We ran r2SCAN+rVV10 on CuAsS₂ (Pnma, #62) and found that its total magnetic moment per atom is 0.00 μB/atom. When Ge2TeI2 (R-3m) is calculated with r2SCAN+D4, the total magnetic moment per atom is 0.00 μB/atom. We ran r2SCAN on Mg₂VCO₂ (I4/mmm, #139) and found that its total magnetic moment per atom is 0.00 μB/atom. We ran r2SCAN on Cs2YbCdF6 (Fm-3m) and found that its total magnetic moment per atom is 0.00 μB/atom. When lithium nickel rhodium hydride (Li₂Ni₆RhH₉) (P3̄1m, #162) is calculated with r2SCAN, the total magnetic moment per atom is 0.00 μB/atom. When tantalum rhenium boride (Ta₂Re₄B₃) (Ima2, #46) is calculated with r2SCAN+rVV10, the total magnetic moment per atom is 0.00 μB/atom. When AlSi2C2N (R3m) is calculated with r2SCAN, the total magnetic moment per atom is 0.00 μB/atom. When W₃MoB₄Se₁₁S (P3̄m1, #164) is calculated with r2SCAN+rVV10, the total magnetic moment per atom is 0.00 μB/atom. When Cs8Ta6O19 (I4/m) is calculated with r2SCAN, the total magnetic moment per atom is 0.00 μB/atom. When lithium tantalum telluride (Li₃TaTe₄) (P4̄3m, #215) is calculated with r2SCAN, the total magnetic moment per atom is 0.00 μB/atom. When MgGa₂Si₂As₄ (C2/m, #12) is calculated with r2SCAN+rVV10, the total magnetic moment per atom is 0.00 μB/atom. We ran r2SCAN on Mn2TiSi (Fm-3m) and found that its total magnetic moment per atom is 0.50 μB/atom. When ZrN (P63/mmc) is calculated with r2SCAN, the total magnetic moment per atom is 0.00 μB/atom. When Ge₃AsTe₃ (R3m, #160) is calculated with rev-vdW-DF2, the total magnetic moment per atom is 0.00 μB/atom. We ran optB86b-vdW on BiInS2 (P21/m) and found that its total magnetic moment per atom is 0.00 μB/atom. We ran r2SCANh on Ba₁₅SrBi₈Al₈O₄₈ (F4̄3m, #216) and found that its total magnetic moment per atom is 0.00 μB/atom. We ran r2SCAN on intermetallic V₂MnFe₆Al₃ (Immm, #71) and found that its total magnetic moment per atom is 0.00 μB/atom. When Sr₄Ga₆O₁₂Te (I4̄3m, #217) is calculated with r2SCAN, the total magnetic moment per atom is 0.00 μB/atom. We ran r2SCAN+rVV10 on NbVO5 (P4) and found that its total magnetic moment per atom is 0.00 μB/atom. When vanadium tungsten oxide (V₂WO₈) (Pmmn, #59) is calculated with r2SCAN+rVV10, the total magnetic moment per atom is 0.00 μB/atom. We ran optB86b-vdW on sodium tin arsenide (NaSn₂As₂) (R3̄m, #166) and found that its total magnetic moment per atom is 0.00 μB/atom. We ran r2SCAN on scandium magnesium nitride (Sc₂Mg₆N) (P3̄m1, #164) and found that its total magnetic moment per atom is 0.00 μB/atom. When ZrNH (P2₁/m, #11) is calculated with r2SCAN, the total magnetic moment per atom is 0.00 μB/atom. We ran r2SCAN on zirconium aluminum carbide (Zr₁₀Al₉C₁₆) (P6₃mc, #186) and found that its total magnetic moment per atom is 0.00 μB/atom.